{"compound": "ZnBeSe2", "space_group": "I-42d", "method": "DD-r2SCANH with spin-orbit coupling", "DD-r²SCANH Eg(min. direct) − Eg(fundamental) [eV]": 0.00}
{"compound": "monoclinic TiNb2Mo3Ga2", "space_group": "C2", "method": "r²SCAN", "magnetic moment per atom [μB per atom]": 0.00}
{"compound": "orthorhombic HfSnO4", "space_group": "Cmmm", "system": "temperature: 300, grain: 20", "method": "r²SCAN", "lattice thermal conductivity along the most conductive direction at room temperature (BTE, r2SCAN) [W/(m K)]": 46.50, "average LTC at room temperature excluding isotope scattering, from r2SCAN Boltzmann transport calculations [W/(m K)]": 33.53, "proportion of heat-carrying phonon scattering due to four-phonon interactions in an r2SCAN BTE calculation at room temperature [%]": 3.7, "Λ50 at room temperature (phonon BTE, r2SCAN) [nm]": 75.2, "lattice thermal conductivity κa at room temperature from r2SCAN BTE calculations [W/(m K)]": 25.31, "b-axis lattice thermal conductivity at room temperature from the Boltzmann transport equation with r2SCAN [W/(m K)]": 26.92}
{"compound": "MgPtO3", "space_group": "R3c", "system": "temperature: 300", "method": "Boltzmann equation in r2SCAN", "r²SCAN-calculated mean κph at room temperature [W/(m K)]": 39.6, "lowest directional κL at room temperature (r2SCAN, phonon BTE) [W/(m K)]": 36.69, "κL,max/κL,min at room temperature (r2SCAN, BTE)": 1.24, "average phonon linewidth-to-frequency ratio at room temperature from the Boltzmann transport equation with r2SCAN [%]": 0.57, "proportion of κL due to wave-like phonon tunnelling at room temperature (Boltzmann equation, r2SCAN) [%]": 0.56}
{"compound": "NiB4O7", "space_group": "Ama2", "method": "r2SCAN+U", "modulus of elasticity in shear [GPa]": 154, "Young's modulus [GPa]": 373}
{"compound": "orthorhombic Ba3InP3", "space_group": "Cmce", "method": "HSE", "calculated energy band gap [eV]": 1.30}
{"compound": "cubic antiperovskite Ca3BiN (110) surface", "method": "r²SCAN", "surface energy per unit area [J m⁻²]": 0.99}
{"compound": "Tl2NbS2", "space_group": "P63/mmc", "method": "r2SCAN, from the optical spectrum", "Drude plasma frequency [eV]": 5.01}
{"compound": "rhombohedral YO", "space_group": "R-3m", "method": "r²SCAN", "modulus of elasticity in shear [GPa]": 52, "Young's modulus [GPa]": 135}
{"compound": "Sr4Ni3H12", "space_group": "Im-3m", "method": "r²SCAN", "density [g/cm3]": 4.46, "energy relative to competing phases [meV per atom]": -4, "cohesive energy [eV/atom]": 3.10, "DOS at EF [per eV per atom]": 0.16}
{"compound": "GaAs3", "space_group": "R3m", "method": "r2SCAN+rVV10", "modulus of elasticity in shear [GPa]": 14, "Young's modulus [GPa]": 38}
{"compound": "Ti3Sn", "space_group": "Pm-3m", "method": "r2SCAN+rVV10", "density [g/cm3]": 5.97, "energy relative to competing phases [meV per atom]": 41, "cohesive energy [eV/atom]": 4.88, "DOS at EF [per eV per atom]": 0.85, "observed": "Ti3Sn (P63/mmc): density = 6 g/cm³"}
{"compound": "trigonal MgBe4Te4S", "space_group": "P3m1", "method": "r2SCAN+rVV10", "bulk modulus K [GPa]": 60}
{"compound": "rhombohedral BePdO3", "space_group": "R-3c", "method": "HSE", "calculated energy band gap [eV]": 1.64}
{"compound": "triclinic Be4Si11H21", "space_group": "P-1", "system": "gap: HSE06", "method": "the Bethe-Salpeter equation (on r2SCAN's bands, from HSE06's gap)", "first bright exciton energy (based on the HSE06 gap) [eV]": 2.83}
{"compound": "trigonal Ba2Sn4Te5Se", "space_group": "P-3m1", "system": "carriers: both", "method": "PBEsol, with HSE06's band energies", "share of electron resistivity from LA and TA phonon scattering (nearest 5%) [%]": 5, "n-type density-of-states effective mass from HSE06 bands [mₑ]": 0.28, "hole mobility along the highest-mobility axis (full matrix elements) [cm²/(V s)]": 310, "μh ⊥ c (tetragonal, trigonal or hexagonal) [cm²/(V s)]": 310, "μ(m*_DOS/m0)^(3/2) for holes [cm²/(V s)]": 28, "momentum scattering time of holes [fs]": 24}